Calculated properties

m-HfO2, Ru in an interstitial position, charge +1, spin 1/2, about Ci symmetry, nucleus: Hf with 7 O at 2.04 to 2.24 Å, 7.03 Å from the atom with the most spin, mean of 2 alike
functional: DFT-HSE06
remark: hardly checked against measurements for such a metal; the isotropic part lacks core polarization
Hf-177 isotropic HFCC: 1.33 MHz
b(¹⁷⁷Hf) in A∥ = a + 2b: 0.06 MHz